First-principles data

Formula & Space group & Case & Theory & Remark & Work function [eV] \\
\hline
RuNiCu2 & R3m & (11-20) surface, 7.7 Å film & HSE06 & doubtful: the cells may be in different spin or electronic states, so their differences needn't come from the stated change & 4.32 \\
Pd$_7$In & - & (100) film, approximately 8 Å thick, with Mg on the outermost In sites & HISS & - & 4.88 \\
AuZn$_5$ & P2$_1$/m & (010) facet, slab thickness = 12.0 Å & AM05 & - & 3.66 \\
Co3PtPd & R3m & (11-20) surface, 9.2 Å film & PBEsol & - & 4.67 \\